We ran MVS on V<sub>2</sub>SrO<sub>6</sub> (#12) (remark: doubtful) and found that its conduction-band effective mass is 6.31 m0.